Al2 Co2 Nb1 Pt2 Ti1 [C222]; MACE-MPA-0 (machine-learned potential); average volume per atom 14.2 Å³ per atom
Au1 Zr1 [P4/mmm]; EAM (force field); average volume per atom 21.2 Å³ per atom
ordered Ba0.75Sr0.25O2 [Fmmm]; r2SCAN; average volume per atom 17.4 Å³ per atom
Mn3N2 [R-3c]; PET-OMat-S (machine-learned potential); average volume per atom 9.2 Å³ per atom
CsCNSe [Pnma]; HSE06; average volume per atom 29.5 Å³ per atom
Au1 Mg3 Pd5 Zn3 [Imm2]; PBEsol; average volume per atom 14.7 Å³ per atom
LiYS2 [I41/amd]; PBEsol; average volume per atom 19.8 Å³ per atom
LaTaN2O [Fmmm]; r2SCAN; average volume per atom 13.2 Å³ per atom